First-principles data

When Mo on Ta's site in Ca4Ta6O19 (I23) is calculated with the study of a defect (r2SCAN, against HSE06's band edges), the defect's formation energy in mid-gap, under the growth that favours it is -0.25 eV. When Au5 Pb1 (P-62m, no. 189) is calculated with r2SCAN+rVV10, the formation energy is 0.02 eV per atom. When a (1 1 4)-oriented Dy1 Li3 Pd8 Sn4 surface (P4/mmm, no. 123) is calculated with r²SCAN, the surface energy is 0.93 J/m². When Ir3 Ru1 (I4/mmm, no. 139) is calculated with r²SCAN, the volume is 14.0 Å³ per atom.